Simulation summary

Q: What does HSE06 with spin–orbit coupling give for p-type transport in tetragonal TiAg2F6 (space group P42/mnm) (remark: The holes are so heavy that they may hop rather than move in bands, which the calculation assumes)?
A: The absolute Seebeck coefficient S(T = 600 K) at doping level N = 1e+18 cm⁻³ is 865 uV/K, the absolute Seebeck coefficient S(T = 600 K) at doping level N = 1e+19 cm⁻³ is 666 uV/K, the absolute Seebeck coefficient S(T = 600 K) at doping level N = 1e+20 cm⁻³ is 468 uV/K and the absolute Seebeck coefficient S(T = 600 K) at doping level N = 1e+21 cm⁻³ is 270 uV/K.

Q: What does HSE06 with spin–orbit coupling give for n-type carriers in rucklidgeite (Bi2PbTe4)?
A: The absolute Seebeck coefficient S(T = 600 K) at doping level N = 1e+18 cm⁻³ is 12 uV/K, the absolute Seebeck coefficient S(T = 600 K) at doping level N = 1e+19 cm⁻³ is -81 uV/K and the absolute Seebeck coefficient S(T = 600 K) at doping level N = 1e+20 cm⁻³ is -73 uV/K.

Q: What does HSE06 with spin–orbit coupling give for p-type transport in orthorhombic ordered Mg0.5Zn0.5Se (space group Pmn21)?
A: The absolute Seebeck coefficient S(T = 600 K) at doping level N = 1e+18 cm⁻³ is 630 uV/K, the absolute Seebeck coefficient S(T = 600 K) at doping level N = 1e+19 cm⁻³ is 432 uV/K, the absolute Seebeck coefficient S(T = 600 K) at doping level N = 1e+20 cm⁻³ is 241 uV/K and the absolute Seebeck coefficient S(T = 600 K) at doping level N = 1e+21 cm⁻³ is 89 uV/K.

Q: What does HSE06 with spin–orbit coupling give for n-type carriers in monoclinic PtMgY2O6 (space group P21/c)?
A: The absolute Seebeck coefficient S(T = 600 K) at doping level N = 1e+18 cm⁻³ is -758 uV/K, the absolute Seebeck coefficient S(T = 600 K) at doping level N = 1e+19 cm⁻³ is -559 uV/K, the absolute Seebeck coefficient S(T = 600 K) at doping level N = 1e+20 cm⁻³ is -362 uV/K and the absolute Seebeck coefficient S(T = 600 K) at doping level N = 1e+21 cm⁻³ is -173 uV/K.

Q: What does HSE06 with spin–orbit coupling give for p-type transport in monoclinic Nb2CaF12 (space group C2) (remark: The holes are so heavy that they may hop rather than move in bands, which the calculation assumes)?
A: The absolute Seebeck coefficient S(T = 600 K) at doping level N = 1e+18 cm⁻³ is 929 uV/K, the absolute Seebeck coefficient S(T = 600 K) at doping level N = 1e+19 cm⁻³ is 731 uV/K, the absolute Seebeck coefficient S(T = 600 K) at doping level N = 1e+20 cm⁻³ is 533 uV/K and the absolute Seebeck coefficient S(T = 600 K) at doping level N = 1e+21 cm⁻³ is 336 uV/K.

Q: What does r2SCAN with spin–orbit coupling give for p-type transport in orthorhombic MoMg3N4 (space group Pmn21)?
A: The absolute Seebeck coefficient S(T = 600 K) at doping level N = 1e+18 cm⁻³ is 804 uV/K, the absolute Seebeck coefficient S(T = 600 K) at doping level N = 1e+19 cm⁻³ is 606 uV/K, the absolute Seebeck coefficient S(T = 600 K) at doping level N = 1e+20 cm⁻³ is 409 uV/K and the absolute Seebeck coefficient S(T = 600 K) at doping level N = 1e+21 cm⁻³ is 219 uV/K.

Q: What does HSE06 with spin–orbit coupling give for p-type transport in triclinic C14H18CdO12S2 (space group P-1) (remark: The holes are so heavy that they may hop rather than move in bands, which the calculation assumes)?
A: The absolute Seebeck coefficient S(T = 600 K) at doping level N = 1e+18 cm⁻³ is 736 uV/K, the absolute Seebeck coefficient S(T = 600 K) at doping level N = 1e+19 cm⁻³ is 538 uV/K, the absolute Seebeck coefficient S(T = 600 K) at doping level N = 1e+20 cm⁻³ is 340 uV/K and the absolute Seebeck coefficient S(T = 600 K) at doping level N = 1e+21 cm⁻³ is 141 uV/K.

Task: estimate the r2SCAN with spin–orbit coupling result for p-type transport in triclinic C4H5AgN4S2 (space group P-1) (remark: The holes are so heavy that they may hop rather than move in bands, which the calculation assumes).
Answer: absolute Seebeck coefficient S(T = 600 K) at doping level N = 1e+18 cm⁻³ 719 uV/K, absolute Seebeck coefficient S(T = 600 K) at doping level N = 1e+19 cm⁻³ 520 uV/K, absolute Seebeck coefficient S(T = 600 K) at doping level N = 1e+20 cm⁻³ 321 uV/K and absolute Seebeck coefficient S(T = 600 K) at doping level N = 1e+21 cm⁻³ 113 uV/K

Task: estimate the r2SCAN with spin–orbit coupling result for p-type transport in tetragonal AlZn2CuS4 (space group I-42m).
Answer: absolute Seebeck coefficient S(T = 600 K) at doping level N = 1e+18 cm⁻³ 746 uV/K, absolute Seebeck coefficient S(T = 600 K) at doping level N = 1e+19 cm⁻³ 548 uV/K, absolute Seebeck coefficient S(T = 600 K) at doping level N = 1e+20 cm⁻³ 355 uV/K and absolute Seebeck coefficient S(T = 600 K) at doping level N = 1e+21 cm⁻³ 187 uV/K

Task: estimate the r2SCAN with spin–orbit coupling result for n-type carriers in hexagonal Cs3B6H12S4Br (space group P63mc).
Answer: absolute Seebeck coefficient S(T = 600 K) at doping level N = 1e+18 cm⁻³ -755 uV/K, absolute Seebeck coefficient S(T = 600 K) at doping level N = 1e+19 cm⁻³ -557 uV/K, absolute Seebeck coefficient S(T = 600 K) at doping level N = 1e+20 cm⁻³ -359 uV/K and absolute Seebeck coefficient S(T = 600 K) at doping level N = 1e+21 cm⁻³ -166 uV/K

Task: estimate the r2SCAN with spin–orbit coupling result for p-type transport in tetragonal SnCaS2F (space group P4/nmm) (remark: The undoped crystal's own electrons and holes change the coefficient by 10 μV/K or more up to 10²⁰ per cm³ at 300 K, up to 10²¹ at 600 K and up to 10²¹ at 900 K, and the second set's often at heavier doping and lower temperature too. Those values, of which some even have their sign reversed, hang on the overlap, and on giving electrons and holes the same relaxation time. r2SCAN can close a real gap).
Answer: absolute Seebeck coefficient S(T = 600 K) at doping level N = 1e+18 cm⁻³ -6 uV/K, absolute Seebeck coefficient S(T = 600 K) at doping level N = 1e+19 cm⁻³ -6 uV/K, absolute Seebeck coefficient S(T = 600 K) at doping level N = 1e+20 cm⁻³ -6 uV/K and absolute Seebeck coefficient S(T = 600 K) at doping level N = 1e+21 cm⁻³ -8 uV/K

Q: What does HSE06 with spin–orbit coupling give for electrons in ZnInAsTe (space group R3m)?
A: The absolute Seebeck coefficient S(T = 600 K) at doping level N = 1e+18 cm⁻³ is -248 uV/K and the absolute Seebeck coefficient S(T = 600 K) at doping level N = 1e+19 cm⁻³ is -98 uV/K.

Task: estimate the HSE06 with spin–orbit coupling result for n-type carriers in monoclinic SiPN3 (space group P21).
Answer: absolute Seebeck coefficient S(T = 600 K) at doping level N = 1e+18 cm⁻³ -676 uV/K, absolute Seebeck coefficient S(T = 600 K) at doping level N = 1e+19 cm⁻³ -478 uV/K, absolute Seebeck coefficient S(T = 600 K) at doping level N = 1e+20 cm⁻³ -283 uV/K and absolute Seebeck coefficient S(T = 600 K) at doping level N = 1e+21 cm⁻³ -125 uV/K

Q: What does r2SCAN with spin–orbit coupling give for p-type transport in triclinic C6H12O14P2Zn (space group P-1) (remark: The holes are so heavy that they may hop rather than move in bands, which the calculation assumes)?
A: The absolute Seebeck coefficient S(T = 600 K) at doping level N = 1e+18 cm⁻³ is 780 uV/K, the absolute Seebeck coefficient S(T = 600 K) at doping level N = 1e+19 cm⁻³ is 582 uV/K, the absolute Seebeck coefficient S(T = 600 K) at doping level N = 1e+20 cm⁻³ is 384 uV/K and the absolute Seebeck coefficient S(T = 600 K) at doping level N = 1e+21 cm⁻³ is 184 uV/K.

Q: What does r2SCAN with spin–orbit coupling give for n-type carriers in monoclinic VP2 (space group C2/m) (remark: The undoped crystal's own electrons and holes change the coefficient by 10 μV/K or more up to 10²⁰ per cm³ at 300 K, up to 10²¹ at 600 K and up to 10²¹ at 900 K, and the second set's often at heavier doping and lower temperature too. Those values hang on the overlap, and on giving electrons and holes the same relaxation time. r2SCAN can close a real gap. HSE06 gives these bands no gap)?
A: The absolute Seebeck coefficient S(T = 600 K) at doping level N = 1e+18 cm⁻³ is -10 uV/K, the absolute Seebeck coefficient S(T = 600 K) at doping level N = 1e+19 cm⁻³ is -11 uV/K, the absolute Seebeck coefficient S(T = 600 K) at doping level N = 1e+20 cm⁻³ is -19 uV/K and the absolute Seebeck coefficient S(T = 600 K) at doping level N = 1e+21 cm⁻³ is -59 uV/K.

Q: What does HSE06 with spin–orbit coupling give for n-type carriers in orthorhombic ordered In0.5Al0.5N (space group Pna21)?
A: The absolute Seebeck coefficient S(T = 600 K) at doping level N = 1e+18 cm⁻³ is -398 uV/K, the absolute Seebeck coefficient S(T = 600 K) at doping level N = 1e+19 cm⁻³ is -208 uV/K and the absolute Seebeck coefficient S(T = 600 K) at doping level N = 1e+20 cm⁻³ is -69 uV/K.